Calculated properties

Crystal	Symmetry	System	Method	Result
monoclinic zirconium dioxide	P2₁/c	defect pair of H in an interstitial position and O-site Cl (Hᵢ–Cl(O)), charge 0, at a 3-fold site of O, C1 symmetry	r²SCAN	d_min(H–Zr) at the defect (72-atom host supercell, 1 k-point) 1.957 Å; total magnetic moment (spin contribution) 0 μ_B
ordered Hf₀.₅Zr₀.₅O₂	Pc	defect pair of H in an interstitial position and O-site F (Hᵢ–F(O)), polar orthorhombic phase, Hf and Zr in alternate (001) planes, charge -2, at a 3-fold site of O, C1 symmetry	r²SCAN	d_min(H–Zr) at the defect (96-atom host supercell, 1 k-point) 1.913 Å; F–Hf bond length at the defect (96-site supercell, single k-point) 2.178 Å; total magnetic moment (spin contribution) 0 μ_B